DFT results

## β-ZrF4(100), reaction Zr(HCOO)3* + F* → Zr vacancy + ZrF(HCOO)3(g) at a top Zr atom (originally bonded to 6 F), 1.54 nm² cell
ωB97M-V//r2SCAN+rVV10 results
remark: not checked against measurements
desorption energy (E_des) of the etch product: 5.10 eV

## 5-coordinate surface site on α-AlF3(01-12), reaction Al(PMe3)* + 3 F* → Al vacancy + AlF3(PMe3)(g) at a top Al atom (originally bonded to 5 F), lateral cell area of 1.92 nm²
RPBE//r2SCAN+rVV10 results
remark: not checked against measurements
desorption energy (E_des) of the etch product: 2.79 eV